Computed values

Compound	Symmetry	Functional	Result	measured
ordered Mg0.4Hg0.6Te	I-4m2	PET-MAD-S 1.6 (machine-learned potential)	elastic constant C44 16.96 GPa; Poisson's ratio (Hill average) 0.374; longitudinal speed of sound in a polycrystal 2.900 km/s; transverse speed of sound in a polycrystal 1.300 km/s; elastic Debye temperature 133.8 K	-
V3CdN2	P63/mmc	SevenNet-0 (machine-learned potential)	elastic constant C44 13.05 GPa; Poisson's ratio (Hill average) 0.440; longitudinal speed of sound in a polycrystal 4.703 km/s; transverse speed of sound in a polycrystal 1.534 km/s; elastic Debye temperature 229.0 K	-
SrIr2SiGe	I4mm	MACE-MPA-0 (machine-learned potential)	elastic constant C44 58.05 GPa; Poisson's ratio (Hill average) 0.216; longitudinal speed of sound in a polycrystal 4.059 km/s; transverse speed of sound in a polycrystal 2.443 km/s; elastic Debye temperature 301.4 K	-
CsSnPBr6	P312	PET-OMat-S (machine-learned potential)	elastic constant C44 3.89 GPa; Poisson's ratio (Hill average) 0.395; longitudinal speed of sound in a polycrystal 2.012 km/s; transverse speed of sound in a polycrystal 0.837 km/s; elastic Debye temperature 81.08 K	-
Zn8S5Se2Te	P3m1	PET-OMAD-S (machine-learned potential)	elastic constant C44 26.46 GPa; Poisson's ratio (Hill average) 0.304; longitudinal speed of sound in a polycrystal 4.752 km/s; transverse speed of sound in a polycrystal 2.522 km/s; elastic Debye temperature 304.2 K	-
Ga7PAs4Sb2	R3m	r2SCAN	elastic constant C44 38.33 GPa; Poisson's ratio (Hill average) 0.237; Vickers hardness (empirical estimate) 6.386 GPa; longitudinal speed of sound in a polycrystal 4.840 km/s; transverse speed of sound in a polycrystal 2.842 km/s; elastic Debye temperature 324.9 K	-
Zn7STe6	I-4m2	Stillinger-Weber (force field)	elastic constant C44 26.48 GPa; Poisson's ratio (Hill average) 0.330; longitudinal speed of sound in a polycrystal 4.057 km/s; transverse speed of sound in a polycrystal 2.044 km/s; elastic Debye temperature 227.3 K	-
Co2PtNiSi2	P-4m2	PET-OMat-S (machine-learned potential)	elastic constant C44 53.72 GPa; Poisson's ratio (Hill average) 0.331; longitudinal speed of sound in a polycrystal 5.591 km/s; transverse speed of sound in a polycrystal 2.812 km/s; elastic Debye temperature 397.7 K	-
Zr2SiC	P63/mmc	MACE-MPA-0 (machine-learned potential)	elastic constant C44 114.1 GPa; Poisson's ratio (Hill average) 0.228; longitudinal speed of sound in a polycrystal 6.851 km/s; transverse speed of sound in a polycrystal 4.068 km/s; elastic Debye temperature 530.2 K	-
InGa3Al4Sb8	R3m	MACE-MPA-0+D3(BJ) (machine-learned potential)	elastic constant C44 20.39 GPa; Poisson's ratio (Hill average) 0.312; Vickers hardness (empirical estimate) 3.623 GPa; longitudinal speed of sound in a polycrystal 4.209 km/s; transverse speed of sound in a polycrystal 2.202 km/s; elastic Debye temperature 237.4 K	-
TaRuCoAl9	R3	PET-OMat-S (machine-learned potential)	elastic constant C44 78.39 GPa; Poisson's ratio (Hill average) 0.294; longitudinal speed of sound in a polycrystal 6.010 km/s; transverse speed of sound in a polycrystal 3.247 km/s; elastic Debye temperature 436.2 K	-
2H-SiC	P63mc	GFN1-xTB (tight binding)	elastic constant C44 107.4 GPa; Poisson's ratio (Hill average) 0.231; Vickers hardness (empirical estimate) 20.07 GPa; longitudinal speed of sound in a polycrystal 11.37 km/s; transverse speed of sound in a polycrystal 6.721 km/s; elastic Debye temperature 987.4 K	SiC (3C, F-43m): Debye temperature = 1200 K (quoted as acoustic-phonon Debye temperature, approximate); SiC (4H, P63mc): Poisson's ratio = 0.14; SiC (alpha, P63mc): Knoop hardness = 2480 kgf/mm² (abrasive grade, about 98% SiC); SiC (phase not stated): transverse speed of sound = 7.52 km/s (ceramic, 293 K, sintered); SiC (α, P63mc): longitudinal speed of sound = 12.06 km/s (ceramic, 1% voids, 3.177 g/cm3)
CaPd5AlGa	I4mm	PET-OMat-S (machine-learned potential)	elastic constant C44 54.13 GPa; Poisson's ratio (Hill average) 0.321; longitudinal speed of sound in a polycrystal 4.454 km/s; transverse speed of sound in a polycrystal 2.288 km/s; elastic Debye temperature 301.2 K	-
CrPt5P	P4/mmm	MACE-MPA-0 (machine-learned potential)	elastic constant C44 56.05 GPa; Poisson's ratio (Hill average) 0.357; longitudinal speed of sound in a polycrystal 4.358 km/s; transverse speed of sound in a polycrystal 2.056 km/s; elastic Debye temperature 277.8 K	-
Cu5Zn2Ga	I4/mmm	MACE-MPA-0 (machine-learned potential)	elastic constant C44 70.96 GPa; Poisson's ratio (Hill average) 0.353; longitudinal speed of sound in a polycrystal 4.446 km/s; transverse speed of sound in a polycrystal 2.118 km/s; elastic Debye temperature 302.8 K	-
NiAlPb	F-43m	WC	elastic constant C44 31.28 GPa; Poisson's ratio (Hill average) 0.328; longitudinal speed of sound in a polycrystal 4.032 km/s; transverse speed of sound in a polycrystal 2.041 km/s; elastic Debye temperature 257.5 K	-